bare monoclinic ZrO2(-111), C atom (bonded to O and 2 C, and to O of the surface) of intact adsorbed hexafluoroacetylacetone (enol), coverage 0.75 per nm² / PBEsol ΔSCF on r2SCAN+rVV10 geometries (remark: its lab check passed, but had no case like this; at best metastable, as a reacted form is lower) / core-level C 1s binding energy (from the vacuum level of the adsorbate-free surface, calibrated to one measured line): 293.70 eV
surface reaction CH₃C(C)CHC(C)CH₂_ads → CH₃C(C)CH_ads + CH₂CC_ads over Ru(10-15) / harmonic transition-state theory on r2SCAN+rVV10//rev-vdW-DF2 (remark: the same calculation in rev-vdW-DF2 missed its lab check on barriers) / log10 of the forward rate constant in s⁻¹ (200 °C): -0.1 / log10 of the forward rate constant in s⁻¹ (300 °C): 2.3 / log10 of the forward rate constant in s⁻¹ (400 °C): 4.0 / log10 of the backward rate constant in s⁻¹ (300 °C, per site at unit coverages): 2.9
the aqueous cleavage of the Si-Cl bond of Si(SiH3)3-Cl (a cluster model of silicon after a halogen's etch) by F⁻, 2 further explicit waters, etchant at 1 mol/L, associative path / PBE0-D3(BJ)/SMD//B3LYP-D4 (remark: this method missed its lab check; no saddle was found, so a constrained structure stands in for it) / Gibbs energy of the second transition state relative to the separated reactants (Si-Cl breaks, 25 °C): 15.2 kJ/mol
gaseous YI, name: yttrium monoiodide / ωB97M-V//ωB97X-D3(BJ) / change in the cation's energy on relaxing from the neutral's geometry: 0.01 eV / change in the anion's energy on relaxing from the neutral's geometry: -0.21 eV
5-layer stack of WS2 in AbA BcB CbC BcB CbC stacking, stacking order: bottom → top, anions: uppercase / r2SCAN+rVV10 (remark: not checked against measurements) / conduction band minimum relative to the vacuum above (at 0.53 of the way from Γ to K): -4.099 eV / share of the conduction band minimum on layer 1 from the bottom: 8 % / share of the conduction band minimum on layer 2 from the bottom: 22 % / share of the conduction band minimum on layer 3 from the bottom: 34 % / share of the conduction band minimum on layer 4 from the bottom: 27 % / share of the conduction band minimum on layer 5 from the bottom: 9 %
gas-phase DEA pathway from SeBr(NH₂) to the fragment anion NH₂⁻ and its neutral counterpart SeBr / ωB97M-V//ωB97X-D3(BJ) (remark: not checked against measurements) / thermochemical threshold energy at 0 K: 1.84 eV
gaseous InCl(NEt2), name: chloro(diethylamido)indium / binary-encounter-Bethe (BEB) theory on Hartree-Fock orbitals with an ωB97M-V threshold (remark: not checked against measurements) / total electron-impact ionization cross section at 70 eV: 19.8 Å² / total electron-impact ionization cross section at 100 eV: 19.3 Å² / total electron-impact ionization cross section at 200 eV: 15.4 Å² / total electron-impact ionization cross section at 500 eV: 9.17 Å² / total electron-impact ionization cross section at 1000 eV: 5.60 Å²
an isolated pair of neutral Ne and Re atoms, lowest electronic state found / scalar-relativistic r2SCAN / highest occupied orbital energy (0.25 Å apart): -4.70 eV / highest occupied orbital energy (0.3 Å apart): -5.36 eV / highest occupied orbital energy (0.35 Å apart): -5.14 eV / highest occupied orbital energy (0.4 Å apart): -5.11 eV / highest occupied orbital energy (0.45 Å apart): -5.01 eV / highest occupied orbital energy (0.5 Å apart): -4.84 eV
α-quartz SiO₂, Ge(Si)-Hᵢ, charge 0, spin 1/2, about C1 symmetry, nucleus: Ge with 3 O at 1.74 to 1.80 Å, part of the defect and with the most spin / PBEsol on HSE06 geometries (remark: this charge is never the stable one; the isotropic part lacks core polarization) / isotropic ⁷³Ge hyperfine coupling a: -692 MHz / axial ⁷³Ge hyperfine coupling b (A∥ = a + 2b): -18.5 MHz
tetragonal TaTe₄ in P4/mcc, r2SCAN lattice parameters and atomic positions / GGA-PBEsol (remark: without dispersion, so weakly bound layers or chains may lie too far apart) / ballistic conductance per area (across the (001) plane): 0.252 ×10¹⁵ S/m² / ballistic conductance per area (across the (100) plane): 0.121 ×10¹⁵ S/m² / ballistic conductance per area (across the (110) plane): 0.121 ×10¹⁵ S/m² / ballistic conductance per area (across the (101) plane): 0.204 ×10¹⁵ S/m² / ballistic conductance per area (across the (111) plane): 0.180 ×10¹⁵ S/m²
a stack of SiO2 on Si(001) (model 2), interface 2 / HISS (remark: one small model of the interface; the same calculation in HSE06 missed its lab check) / valence band offset (VBM of Si less that of amorphous SiO2): 4.25 eV / conduction band offset (CBM of amorphous SiO2 less that of Si): 2.88 eV
surface reaction Si₂H₆_ads → SiH₃SiH₂_ads + H_ads on Mo(110) with 2.9 × 10¹⁴ cm⁻² of preadsorbed (CH₃)₃CN, simulation cell of 1.75 nm² in the surface plane / r2SCAN+rVV10//rev-vdW-DF2 (remark: the same calculation in rev-vdW-DF2 missed its lab check on clean surfaces' barriers; it may split as it lands; the saddle is mainly another motion than the bond's breaking) / activation barrier from the adsorbed reactant: 0.23 eV
anatase TiO₂, F(O)-V(Ti), charge -3, atom: F with 2 Ti at 1.96 to 1.97 Å, part of the defect / r²SCAN / Bader charge of F (ground state): -0.73 e
hydroxyl-covered α-Al₂O₃(0001) surface bearing 15.3 bridging OH groups nm⁻², reaction O-H* + AlEt3 → O-AlEt2* + C2H6 (first ligand exchange), 1.37 nm² slab cell / HSE06-D3(BJ)//r2SCAN+rVV10 (remark: not checked against measurements) / adsorption energy before reaction (negative if bound): -1.90 eV / reaction energy (from the separated reactants to the separated products): -2.47 eV / reaction energy (from the separated reactants to the separated products, at the best site found): -2.88 eV / reaction energy (from the separated reactants to the adsorbed products, before desorption): -2.79 eV / desorption energy of the gaseous product: 0.32 eV
gaseous SeH(iPr)⁻, doublet, in loosely held pieces, anion of: hydrido(isopropyl)selenium / ωB97X-D3(BJ) (remark: the ion is at best metastable) / zero-point energy: 2.594 eV
amorphous InGaZnO4, O atom (bonded to 1 In, 2 Ga and 1 Zn; 3.61 Å from the defect) at interstitial H (charge -1; as H on metal; nearest metals Zn at 1.7 Å, Ga at 1.7 Å, Ga at 3.1 Å, In at 3.4 Å and In at 3.4 Å) / LAK on r2SCAN geometries (remark: such values missed their lab check; a learned potential made the glass; usually not the lowest form at this charge; includes a lasting rearrangement of the glass; the sign means little, as η is near 1) / quadrupole coupling C_Q of ¹⁷O: 0.62 MHz
Ir(CH₂CHCH₂)(CO) adsorbate on the Al/Ir-terminated IrAl(110) facet / rev-vdW-DF2 (remark: this method missed its lab check) / formation energy (against Ir(s), CH4(g), H2O(g) and H2(g)): 3.62 eV
I atom loss from gaseous MgI₂ to form MgI / r2SCAN-D4//ωB97X-D3(BJ) (remark: not checked against measurements) / bond dissociation energy at 0 K: 3.34 eV
atomic O adsorbed on bare Ag(111), coverage 0.87 per nm² / RPBE / shortest bond from adsorbate O to surface Ag: 2.16 Å
ZrO₂:Fe (Pca2₁, 12.5% cation-site substitution, 3.12% of O sites vacant for charge balance), fully relaxed, one Zr₂₈Fe₄O₆₂ special quasirandom structure (SQS), single-domain, x_1 along the long axis and x_3 along P, with P referenced to fluorite / HSE (remark: not checked against measurements; the polar phase is strongly distorted) / elastic constant C11: 286 GPa / elastic constant C22: 359 GPa / elastic constant C33: 361 GPa / elastic constant C23: 122 GPa / elastic constant C13: 79 GPa / elastic constant C12: 112 GPa
cubic Pt in Fm-3m, hydrogen interstitial migration, excl. tunneling effects / r2SCAN+rVV10 + harmonic transition-state theory on rescaled r2SCAN geometries and vibrations (remark: the same calculation in r2SCAN missed its lab check on activation energies; run without spin, though r2SCAN would give the crystal moments; rough, as the barrier is comparable to kT) / log10 of the diffusivity in m²/s (100 °C): -8.1 / log10 of the diffusivity in m²/s (400 °C): -7.6 / log10 of the diffusivity in m²/s (800 °C): -7.4 / activation energy of diffusion (Arrhenius slope at 400 °C): 0.07 eV / log10 of the diffusion prefactor D0 in m²/s (400 °C): -7.1
gas-phase reaction NiCp2 → NiCp + Cp / RPBE//PBE0-D3(BJ) (remark: not checked against measurements) / reaction enthalpy at 298 K: 297.9 kJ/mol
gas-phase reaction TaF5 → TaF4 + F / r2SCAN-D4//PBE0-D3(BJ) / bond dissociation enthalpy at 298 K: 585.2 kJ/mol
Ir(111) surface reaction step IrF₆(s) + BH₂(s) → IrF₅(s) + BH₂F(s), with (s) denoting an adsorbed surface species / rev-vdW-DF2 (remark: a reactant or product has no intact minimum; further bonds break past the saddle) / Ir-F distance in the transition state (breaking bond): 1.95 Å / F-B distance in the transition state (forming bond): 2.27 Å / magnitude of the transition state's imaginary frequency (rigid slab): 42 cm-1 / net Bader charge on the adsorbate in the transition state: -0.70 e / zero-point correction to the forward barrier: -0.01 eV
Si(001)-(2×1), bare except at the reaction site, reaction Br* + H* → HBr(g) (recombinative desorption) at neighbouring atoms of two dimers in one row (Ge-Br and Ge-H), 2.36 nm² slab cell / RPBE//r2SCAN+rVV10 (remark: not checked against measurements; a state with two lone dangling bonds may have a lower, spin-polarized form) / reaction energy (to the separated products): 1.18 eV
Si_3≡Si• defect near the interface of SiO₂ on Si-strained Si₀.₇₅Ge₀.₂₅(001), located in Si₀.₇₅Ge₀.₂₅, interface 2 at a distance of 0.8 Å / TASK (remark: one site in one model; the same calculation in HSE06 failed its lab check on Si and SiC) / effective correlation energy U (charge 0): 1.11 eV
GaAs, C(As) / HSE06 + a hydrogenic model with r2SCAN's band mass (remark: spin-orbit coupling matters here, and is left out; not checked against measurements) / transition level above valence band (0/-1): 0.03 eV / transition level below conduction band (0/-1): 1.33 eV [experiment: GaAs (F-43m): defect level above the valence band 0.026 eV (for C, shallow acceptor), defect level above the valence band 26.6 meV, or 0.0266 eV (for C, acceptor, C on As site)]
interstitial H in amorphous In-Ga-Zn-O with an In:Ga:Zn atomic ratio of 10:1:1, average over samples / HISS + transition-state theory with r2SCAN prefactors (remark: a learned potential made the glass; the activation energy is too high, to judge by measurements) / log10 of the defect's diffusivity in cm²/s (charge +1, at 100 °C): -22.6 / log10 of the defect's diffusivity in cm²/s (charge +1, at 200 °C): -17.9 / log10 of the defect's diffusivity in cm²/s (charge +1, at 300 °C): -14.9 / log10 of the defect's diffusivity in cm²/s (charge +1, at 400 °C): -12.8
a-InGaZnO (In:Ga:Zn = 1:3:6), Zn atom (bonded to 5 O at 1.96 to 2.16 Å), undefected host, quenched structure no. 2 / r²SCAN (remark: such values missed their lab check; a learned potential made the glass; the sign means little, as η is near 1) / quadrupole coupling C_Q of ⁶⁷Zn: 3.7 MHz / field-gradient asymmetry η: 0.91
TiAl in P4/mmm, free-standing 0.47 nm diameter [110] nanowire, indices of the four-atom cell, 3 atoms per repeat, as Al2Ti / PBEsol on rescaled r2SCAN geometries (remark: this method missed its lab check on elements' work functions; the relaxation wasn't fully converged) / work function: 3.85 eV
polar orthorhombic (Pca21) ZrO2 with Yb on 12.5% of the cation sites and compensating vacancies on 3.12% of the O sites, stress-free, one quasi-random Zr28Yb4O62 cell / r2SCAN+rVV10 (remark: not checked against measurements; uncertain, as one strain is very soft) / Hill bulk modulus: 196 GPa / Hill shear modulus: 65 GPa
4H-SiC in P6₃mc, Nᵢ, 4H polytype, charge +2, spin 1/2, about Cs symmetry, nucleus: C with 4 Si at 1.84 to 1.90 Å, 2.73 Å from the atom with the most spin, mean of 2 alike / HSE / isotropic ¹³C hyperfine coupling a: 8.01 MHz / axial ¹³C hyperfine coupling b (A∥ = a + 2b): 2.94 MHz / net spin on the atom (in its Voronoi cell): 0.023 electrons / net s spin on the atom (in its PAW sphere): 0.002 electrons / net p spin on the atom (in its PAW sphere): 0.014 electrons